Computed values

With r2SCAN linear response, Monte Carlo, we obtain for Heusler Co2MnGa (Fm-3m) (transition: Curie) a Curie temperature from linear response of 467 K. Experiment gives it a Curie temperature of 694 K (cubic Heusler). With r2SCAN linear response, Monte Carlo, we obtain for L12 FeNi3 (Pm-3m) (transition: Curie) a Curie temperature from linear response of 1484 K. In experiments on FeNi3 (Pm-3m), the Curie temperature is 615 °C (ordered cubic). Calculations on Co3ZnN (Pm-3m) (transition: Curie) with r2SCAN linear response, Monte Carlo yield a Curie temperature from linear response of 499 K.